Simulation summary

[r2SCAN] amorphous phase of InGaZnO4 (270 K/ps quench), 20 non-hydroxyl O atoms (those within 4 Å of the defect) at an O vacancy holding two H (charge +2; as one H on metal and a hydroxyl; the missing O was bonded to 2 Ga and 1 Zn; nearest metals Ga at 1.8 Å, Zn at 1.9 Å, Ga at 2.4 Å, In at 2.8 Å and Zn at 3.6 Å) (remark: not checked against measurements; a learned potential made the glass; includes a lasting rearrangement of the glass; without the cell's charged background, about 0.2 eV higher per unit of positive charge): mean initial-state chemical shift in O 1s binding energy with respect to the same sites in the defect-free host = 0.05 eV